Relaxed structures from a DFT study of the gas-phase protolysis SiBr4 + CH3CH(CH3)OH → SiBr3OCH(CH3)2 + HBr

They can include metastable forms and fragments. Learned potentials proposed many of the starting structures.

A free molecule (3 Br, 3 C, 7 H, 1 O and 1 Si atoms, singlet), relaxed in ωB97X-D3(BJ):
15
pbc="F F F"
C 0.709 -0.3 -1.605
H 1.587 -0.9 -1.322
H -0.009 -0.953 -2.125
H 1.033 0.49 -2.299
C 0.061 0.312 -0.374
H 0.803 0.938 0.154
C -1.169 1.149 -0.683
H -1.601 1.559 0.242
H -1.932 0.531 -1.183
H -0.905 1.987 -1.347
O -0.342 -0.768 0.503
Si 0.238 -0.95 1.992
Br -0.182 0.82 3.221
Br -0.71 -2.703 2.869
Br 2.418 -1.215 1.958
